a BiOI(001) [P4/nmm]/WSe2(0001) [P6_3/mmc] junction was studied in r2SCAN+rVV10, where its W_sep equals 0.266 J/m2, its shortest interfacial contact distance equals 3.83 Å and its interface dipole potential step ΔV equals -0.00846 eV.

Mg(0001) on top of ZrC(110) was studied in r2SCAN+rVV10, where its interfacial distance equals 2.14 Å.

Within r2SCAN+rVV10, a MoO2(100) [P4_2/mnm]/W(100) [Im-3m] junction, fit 4 is found to have a W_sep of 3.38 J/m2, a shortest interfacial contact distance of 1.91 Å and a contact potential difference V_CPD of 1.96 eV.

the CuGaSe2(110) [I-42d]/ZnSe(110) [F-43m] heterointerface was studied in r2SCAN+rVV10 with HSE06 band edges, where its VBO (CuGaSe2 − ZnSe) equals 0.729 eV and its CBO (CuGaSe2 − ZnSe) equals -0.249 eV. When the interface of ZnSe with CuGaSe2 (chalcopyrite) is measured, the valence band offset is 0.6 eV (in size, XPS).

Within r2SCAN+rVV10, R-3m Bi2GeTe4(0001) on P21/c TaON(100) is found to have a W_sep of 0.296 J/m2, a shortest interfacial contact distance of 3.03 Å and an interface dipole potential step ΔV of -0.368 eV.

NbC on Si(001) was studied in r2SCAN with HSE06 band edges (remark: this method failed a lab check: a barrier's change between two nitrides or other such compounds on Si or Ge), where its electron barrier height equals 0.220 eV and its hole barrier height equals 0.899 eV.

In0.5Al0.5As/In0.75Ga0.25P on In0.5Al0.5As(001) was studied in HSE06 + spin-orbit coupling, where its CBO (In0.75Ga0.25P − In0.5Al0.5As) equals -0.179 eV, its VBO (In0.5Al0.5As − In0.75Ga0.25P) equals 0.0925 eV, its calculated band gap Eg of In0.5Al0.5As equals 1.44 eV and its calculated band gap Eg of In0.75Ga0.25P equals 1.36 eV.

Within r2SCAN+rVV10, 1L MoS2 contacted by Sn(100) is found to have a work of adhesion W_adh for rigid separation of 0.405 J/m2, an interlayer distance of 3.29 Å, a contact work function of 4.24 eV and a sheet-induced vacuum level shift of 0.432 eV.

Within r2SCAN+rVV10 with HSE06 band edges, La2Hf2O7(110) [Fd-3m] with a Mg(0001) [P6_3/mmc] overlayer (remark: this method failed a lab check: a barrier's change between two metals on one substrate) is found to have an electron barrier height of 1.20 eV and a hole barrier height of 4.70 eV.

Within r2SCAN+rVV10 with HSE06 band edges, the BiGaO3(001) [Pcca]/Si3N4(10-10) [P31c] heterointerface is found to have a VBO (BiGaO3 − Si3N4) of 0.182 eV and a CBO (BiGaO3 − Si3N4) of -3.02 eV.

the CaCN2(01-12) [R-3m]/KMgF3(100) [Pm-3m] heterointerface was studied in r2SCAN+rVV10 with HSE06 band edges, where its VBO (CaCN2 − KMgF3) equals 3.73 eV and its CBO (CaCN2 − KMgF3) equals -1.22 eV.

the Te(10-10) [P3_121]/B6As(10-11) [R-3m] heterointerface was studied in r2SCAN+rVV10 with HSE06 band edges, where its VBO (Te − B6As) equals 2.26 eV and its CBO (Te − B6As) equals -0.720 eV.

Within r2SCAN+rVV10, a CuAlO2(01-12) [R-3m]/GeS(100) [Pnma] junction is found to have a W_sep of 0.524 J/m2, a shortest interfacial contact distance of 2.69 Å and an interface dipole potential step ΔV of 0.0503 eV.

Within r2SCAN+rVV10, an AgI(110) [F-43m]/SnO2(100) [P4_2/mnm] junction is found to have a W_sep of 0.462 J/m2, a shortest interfacial contact distance of 2.36 Å and an interface dipole potential step ΔV of -0.691 eV.

Within HSE06 + spin-orbit coupling, a ZnSe/HgMgS (Hg fraction 0.3125) heterostructure (substrate: GaAs(001)) is found to have a CBO (Hg0.3125Mg0.6875S − ZnSe) of -0.477 eV, a VBO (ZnSe − Hg0.3125Mg0.6875S) of 0.753 eV, a calculated band gap Eg of ZnSe of 2.32 eV and a calculated band gap Eg of Hg0.3125Mg0.6875S of 2.59 eV.

a Ti2AlC(0001) [P6_3/mmc]/WC(10-11) [P-6m2] junction was studied in r2SCAN+rVV10, where its W_sep equals 4.93 J/m2, its shortest interfacial contact distance equals 2.33 Å and its contact potential difference V_CPD equals 0.614 eV.

a ZrO2(110) [Pca2_1]/Sc2O3(110) [Ia-3] junction was studied in r2SCAN+rVV10, where its W_sep equals 3.24 J/m2, its shortest interfacial contact distance equals 1.93 Å and its interface dipole potential step ΔV equals 1.25 eV.

Mn5Ge (Cmmm) was studied in r²SCAN (remark: the magnetic order is undecided), where its maximum local moment m_max equals 3.88 Bohr magnetons, its volume magnetization μ0M equals 0.00 T and its magnitude of the spin polarisation P at the Fermi energy equals 0.00 %.

Ca2GeO4(010) [Pnma] with a CoSi2(110) [Fm-3m] overlayer was studied in r2SCAN+rVV10 with HSE06 band edges (remark: this method failed a lab check: a barrier's change between two metals on one substrate), where its electron barrier height equals 1.32 eV and its hole barrier height equals 4.13 eV.

Pd2Ge/InAs(001) was studied in r2SCAN with HSE06 band edges (remark: this method failed a lab check: a barrier's change between two contacts on one III–V crystal; this method failed a lab check: a barrier's change between two nitrides or other such compounds on Si or Ge), where its electron barrier height equals -0.420 eV and its hole barrier height equals 0.669 eV.

monolayer InSe stacked on monolayer SnSe2 was studied in HSE06 with r2SCAN's spin-orbit shift, where its calculated band gap Eg of SnSe2 equals 1.45 eV and its calculated band gap Eg of InSe equals 2.39 eV.

Within r2SCAN+rVV10, a GaN(11-20) [P6_3mc]/MoO3(100) [Pnma] junction is found to have a W_sep of 0.814 J/m2, a shortest interfacial contact distance of 2.00 Å and an interface dipole potential step ΔV of -0.604 eV.

Within r2SCAN+rVV10 with HSE06 band edges, LaSeF(0001) [P6_3/mmc] with a FeNi3(111) [Pm-3m] overlayer (remark: this method failed a lab check: a barrier's change between two metals on one substrate) is found to have an electron barrier height of 0.0596 eV and a hole barrier height of 2.39 eV.

Within r2SCAN+rVV10, an AgCd2GaS4(100) [Pmn2_1]/RuGe(100) [P2_13] junction is found to have a W_sep of 1.46 J/m2, a shortest interfacial contact distance of 2.30 Å and an interface dipole potential step ΔV of 0.475 eV.